## monoclinic iron phosphate (#9)
r²SCAN+U results
ΔE_f: -2.17 eV per atom
lab value: FePO4 (phase not stated): formation enthalpy = -299.6 kcal/mol (298 K)

## Bi3Ni6S5 (Cm)
r²SCAN+rVV10 results
ΔE_f: -0.32 eV per atom

## monoclinic OH2ICl (#8)
r²SCAN+D4 results
ΔE_f: -0.69 eV per atom

## U3WO9(OH)3 (R3)
r²SCAN+U results
ΔE_f: -2.56 eV per atom

## B2 FeBe
DFT (PBE) results
ΔE_f: -0.14 eV per atom

## Tl2AgSbTe4 (I-42m)
r²SCAN+rVV10 results
ΔE_f: -0.15 eV per atom

## LiPt2O3 (R-3m)
r2SCAN meta-GGA results
ΔE_f: -0.80 eV per atom

## tetragonal Rb2MgBr4 (#139)
r2SCAN meta-GGA results
ΔE_f: -1.89 eV per atom